Computed values

Formula; Space group; System; Functional; Remark; Result
BaSrTiSnO6; I-4; -; MACE-MPA-0+D3(BJ) (machine-learned potential); -; volume 13.1 Å³/atom
trigonal KPdS₆I; P312, no. 149; -; PBEsol; -; density of states within about 0.2 eV of the Fermi level 0.628 states/eV per atom
orthorhombic ordered Ta₀.₅Nb₀.₅O₂; Cmmm, no. 65; -; PBE; doubtful: it includes the strain energy of another functional's geometry; formation energy -2.57 eV/atom
Ge₂PBr; -; atomically thin sheet, biaxial strain ε_∥ = -2%; optB88-vdW; -; ionization energy 5.40 eV